DFT results

rhombohedral Fe$_2$GaAsO$_6$ in R3
functional: r²SCAN
calculated k-mesh bandgap (can be wider than the actual bandgap, values under 0.1 eV given as 0): 0.98 eV

rhombohedral Ag$_3$Pd$_3$Sn$_2$ in R3m, [0001]–[1-100] shear strain: +6.75%
functional: r²SCAN
average nearest-neighbor distance ⟨d$_{NN}$⟩: 2.762 Å
minimum first-shell coordination distance d$_{min}$ of Sn: 2.736 Å
longest Sn bond length in the first coordination shell: 3.407 Å

O1-NiO2 in P-3m1, -1.6% uniaxial strain along [1-100]
functional: rVV10
remark: doubtful: it relaxed to a cell whose proportions differ from the given one's by over 8%
calculated minimum direct band gap: 0.917 eV

tetragonal CuAgHgSiS$_4$ in I-4
functional: r²SCAN
formation energy from the elements: -0.5 eV atom⁻¹